Computed values

- rhombohedral Cu3ScSe3(0001) slab in R-3: HSE06, as a correction to r2SCAN+rVV10 (remark: about 0.8 eV less on a face of like energy) IP (HSE06) 5.95 eV, HSE06 electron affinity of the most stable surface 4.31 eV
- rhombohedral Sc2N(0001) slab in R-3m: the study of adsorption in HSE06 (starting from r2SCAN's structures) Ead of O using HSE06 -3.76 eV
- rhombohedral MgFe2PdO6 in R3: r2SCAN+U K0 200 GPa
- K2NiF4-type rubidium tetrafluorozincate in I4/mmm: HSE06 formation energy from the elements -2.72 eV/atom
- Cs16SrHg7I8Br24 in Cm, (010) surface: r2SCAN (remark: perhaps lowered by a distortion) specific surface energy 0.24 J/m^2
- orthorhombic CaMgAl in Imma: r2SCAN average energy of a set of vacancies 1.21 eV
- cubic Sc3GaN in Pm-3m: r2SCAN+rVV10 volume per atom 16.6 Å^3/atom
- monoclinic Bi3AsSe3 in P21/m, start: r²SCAN: G0W0 from r2SCAN minimum direct band gap Eg (G0W0 on r2SCAN) 0.91 eV, energy difference between the lowest direct and fundamental quasiparticle gaps (G₀W₀, r²SCAN starting point) 0.00 eV
- triclinic Bi8MoAs7S24 in P1: r2SCAN+rVV10 formation energy from the elements -0.28 eV/atom
- orthorhombic LaCu5Sn(110) slab in Pnma: r2SCAN specific surface energy 1.26 J/m^2
- tetragonal NdCo2Ge2(001) slab in I4/mmm: r2SCAN specific surface energy 1.37 J/m^2
- monoclinic U2Al in C2/m: r2SCAN formation energy from the elements -0.08 eV/atom
- PbZn31O16Se16 in C2: r2SCANh formation energy from the elements -1.16 eV/atom
- tetragonal Ti2Ge in I4/mmm: r2SCAN+rVV10 volume per atom 16.1 Å^3/atom
- monoclinic CaTe2O5(100) slab in P21/c: r2SCAN+rVV10 E_vac − E_VBM 6.92 eV
- triclinic Cs8Au8RuI15Br8 in P1: r2SCAN+rVV10 shear elastic modulus 7 GPa, modulus of elasticity 18 GPa
- orthorhombic Sr2F5 in Ibam: r2SCAN+rVV10 shear elastic modulus 41 GPa, modulus of elasticity 104 GPa
- rhombohedral bismuth trisulfide in R-3m: r2SCAN+rVV10 total magnetic moment per atom 0.00 μB per atom
- Co3CuN in Pm-3m: r2SCAN largest atomic magnetic moment 1.57 μB, μ_0M_s 1.11 T, absolute DOS spin polarization at EF 50 %, energy of the lowest non-ferromagnetic order relative to the ferromagnetic state 78 meV per magnetic atom
- LiErTe2 in P-421m, (001) surface: r2SCAN NH3 adsorption energy using the regularized-restored SCAN (r²SCAN) functional -1.38 eV
- tetragonal CuBe2GaSe4 in I-4: HSE06 computed smallest direct band-gap energy Eg,dir 2.53 eV, computed Eg^SOC 2.43 eV
- cubic ordered Mg0.25Zn0.75Te in P-43m: r2SCAN+rVV10 theoretical density 5.16 g/cm3, energy above the convex hull of competing phases 17 meV atom⁻¹, cohesive energy of the solid 2.75 eV/atom
- orthorhombic ErMoN2 in Pnma: r2SCAN volume per atom 11.7 Å^3/atom
- SD-Li2PO2N: r2SCAN+rVV10 theoretical density 2.67 g/cm3, energy above the convex hull of competing phases -6 meV atom⁻¹, cohesive energy of the solid 4.97 eV/atom